r²SCAN+rVV10 run on amorphous SiO2 with a surface Si-CH3 density of 4.1 nm⁻², C atom (in C2H6Al; bonded to 3 H and Al; one of 2 alike) of reacted AlMe3 (split into C2H6Al (on O) and CH3 (on Si)), coverage 0.69 per nm² (remark: one small patch, and a learned potential made the glass; other products may be lower) finished: bond length d(C-H) = 1.09 angstrom, bond length d(C-Al) = 1.94 angstrom, height along the surface normal, measured from the adsorbate-free slab's topmost heavy atom = 1.8 angstrom